Calculated properties

Mg10CdPb (space group P-62m), (10-10) surface, 4.8 Å film; PBEsol; electron work function 3.63 eV
rock-salt hafnium(III) nitride(001) slab (space group Fm-3m), 6.8 Å slab; RPBE; electron work function 2.10 eV; vs experiment: HfN (Fm-3m): work function 3.7 eV